DFT results

Within transition-state theory on ωB97M-V//r²SCAN+rVV10, the reaction O-ZrCl3* + H2O → O-ZrCl2(OH)* + HCl (co-reactant's ligand exchange; following O-H* + ZrCl4 → O-ZrCl3* + HCl; the grafted Zr is bonded to one O and one OH of the surface) on hydroxylated α-cristobalite SiO₂(101) with 4.9 single silanols per nm² (1.63 nm² slab cell) (remark: r2SCAN+rVV10 missed its lab check on barriers; the products lie above the transition state) is found to have a log10(rate/s⁻¹) per free site from the gas at 1 Torr, 200 °C of 3.0, a log10(rate/s⁻¹) per free site from the gas at 1 Torr, 300 °C of 3.0, a log10(rate/s⁻¹) per free site from the gas at 1 Torr, 400 °C of 3.1, a log₁₀ of the first-order rate constant for reaction from the adsorbed state, in s⁻¹, at 100 °C of 1.5, a log₁₀ of the first-order rate constant for reaction from the adsorbed state, in s⁻¹, at 200 °C of 4.1 and a log₁₀ of the first-order rate constant for reaction from the adsorbed state, in s⁻¹, at 300 °C of 5.8.
An O atom (bonded to 1 In and 2 Ga; 3.26 Å from the defect) at an O vacancy (charge +2; the missing O was bonded to 2 Ga and 2 Zn; nearest metals Zn at 1.8 Å, Zn at 2.5 Å, Ga at 2.5 Å, Ga at 2.6 Å and Zn at 3.5 Å) in a-InGaZnO₄ at a low density of 5.24 g/cm³ was studied in r²SCAN (remark: such values missed their lab check; a learned potential made the glass; includes a lasting rearrangement of the glass), where its ¹⁷O C_Q equals 5.49 MHz and its quadrupole asymmetry parameter η equals 0.17.